Computed values

HSE06+D3(BJ) predicts that ZrSnS3Te (P3m1) has a density of states N(E) averaged over approximately E_F ± 0.4 eV of 0.096 states/eV per atom. GGA-PBEsol gives Y substituting for Hf in Hf4Ru7Ge6 (Im-3m) (1 in 8) a density of states N(E) averaged over approximately E_F ± 0.4 eV of 0.579 states/eV per atom. r²SCAN+D3(BJ) predicts that a neutral Sr vacancy (V(Sr)) (site 1 of 2) in Sr₄MoAlO₈ (Cmmm) (supercell of 28 atoms) has a density of states N(E) averaged over approximately E_F ± 0.4 eV of 0.000 states/eV per atom and a net μ_spin per cell of 0.000 μ_B. GGA-PBEsol predicts that a neutral Hf vacancy in Hf2Cr3Mn (R-3m) (24-atom cell) has a density of states N(E) averaged over approximately E_F ± 0.4 eV of 0.981 states/eV per atom.